First-principles data

low-density a-InGaZnO4 model with ρ = 5.53 g·cm⁻³, Zn atom (bonded to 4 O; 3.15 Å from the defect) at an O vacancy (charge 0; the missing O was bonded to 1 In, 1 Ga and 1 Zn; nearest metals Ga at 1.6 Å, In at 1.8 Å, Zn at 1.9 Å, Zn at 3.1 Å and Zn at 3.1 Å); r2SCAN meta-GGA (remark: not checked against measurements; a learned potential made the glass; includes a lasting rearrangement of the glass; with the core hole its sign may differ); initial-state Zn 1s core-level binding energy shift relative to the Zn average in the defect-free film: 0.13 eV; defect-induced initial-state shift in the Zn 1s binding energy of the same atom: -0.20 eV